PET-OMat-S (machine-learned potential) run on PbCdSeTe (space group P3m1, trigonal) finished: elastic constant C44 = 2.09 GPa, Poisson's ratio (Hill average) = 0.451, longitudinal speed of sound in a polycrystal = 2.532 km/s, transverse speed of sound in a polycrystal = 0.757 km/s, elastic Debye temperature = 75.87 K
DFT-PBEsol run on ordered HgS0.25Se0.75 (space group P3m1, trigonal) finished: elastic constant C44 = 11.86 GPa, Poisson's ratio (Hill average) = 0.378, longitudinal speed of sound in a polycrystal = 3.008 km/s, transverse speed of sound in a polycrystal = 1.331 km/s, elastic Debye temperature = 147.0 K
PET-OMat-S (machine-learned potential) run on TiNb2N3 (space group P-3m1, trigonal) finished: elastic constant C44 = 156.1 GPa, Poisson's ratio (Hill average) = 0.331, longitudinal speed of sound in a polycrystal = 7.498 km/s, transverse speed of sound in a polycrystal = 3.766 km/s, elastic Debye temperature = 573.2 K
CHGNet 0.3.0 (machine-learned potential) run on Fe3AsO7 (space group R3m, rhombohedral) finished: elastic constant C44 = 35.31 GPa, Poisson's ratio (Hill average) = 0.352, longitudinal speed of sound in a polycrystal = 5.552 km/s, transverse speed of sound in a polycrystal = 2.652 km/s, elastic Debye temperature = 380.0 K
PET-OMat-S (machine-learned potential) run on SrAl2Te4 (space group I422), on the lattice of BaAl2Te4 finished: elastic constant C44 = 12.11 GPa, Poisson's ratio (Hill average) = 0.263, longitudinal speed of sound in a polycrystal = 2.578 km/s, transverse speed of sound in a polycrystal = 1.462 km/s, elastic Debye temperature = 145.6 K
PET-OMAD-S (machine-learned potential) run on PtZnGe2 (space group P-3m1, trigonal) finished: elastic constant C44 = 19.21 GPa, Poisson's ratio (Hill average) = 0.428, longitudinal speed of sound in a polycrystal = 3.279 km/s, transverse speed of sound in a polycrystal = 1.162 km/s, elastic Debye temperature = 151.0 K
PET-MAD-S 1.6 (machine-learned potential) run on YSc3AlN5 (space group R3m) finished: elastic constant C44 = 143.2 GPa
PET-OMat-S (machine-learned potential) run on Hg3ZnSSe3 (space group R3m), on the lattice of Cd3ZnSSe3 finished: elastic constant C44 = 14.19 GPa, Poisson's ratio (Hill average) = 0.353, longitudinal speed of sound in a polycrystal = 3.219 km/s, transverse speed of sound in a polycrystal = 1.534 km/s, elastic Debye temperature = 170.7 K
PET-OMAD-S (machine-learned potential) run on MoZr5N6 (space group P-6m2, hexagonal) finished: elastic constant C44 = 124.5 GPa, Poisson's ratio (Hill average) = 0.276, longitudinal speed of sound in a polycrystal = 7.338 km/s, transverse speed of sound in a polycrystal = 4.083 km/s, elastic Debye temperature = 602.2 K
SevenNet-0 (machine-learned potential) run on InAlMgO4 (space group R3m, rhombohedral) finished: elastic constant C44 = 60.24 GPa, Poisson's ratio (Hill average) = 0.331, longitudinal speed of sound in a polycrystal = 6.978 km/s, transverse speed of sound in a polycrystal = 3.507 km/s, elastic Debye temperature = 518.0 K
DFT-PBEsol run on RbN2 (space group I4/mmm, tetragonal) finished: elastic constant C44 = 4.69 GPa
PET-OMAD-S (machine-learned potential) run on Mg2PtCd (space group P63/mmc) finished: elastic constant C44 = 17.79 GPa